DFT results

hafnium disilicide/indium phosphide (001) Schottky junction; r2SCAN with HSE06 band edges (remark: this method failed a lab check: a barrier's change between two contacts on one III–V crystal; this method failed a lab check: a barrier's change between two nitrides or other such compounds on Si or Ge); n-type barrier height 0.38 eV; p-type barrier height 0.96 eV
Zn0.25Cd0.75S0.5Te0.5/Cd0.9375Mg0.0625S0.75Te0.25 on GaSb(001); HSE06 + spin-orbit coupling; conduction band offset ΔEc (positive if lower in Zn0.25Cd0.75S0.5Te0.5) -0.217 eV; valence band offset ΔEv (positive if lower in Cd0.9375Mg0.0625S0.75Te0.25) 0.247 eV; computed bandgap of Zn0.25Cd0.75S0.5Te0.5 1.455 eV; computed bandgap of Cd0.9375Mg0.0625S0.75Te0.25 1.485 eV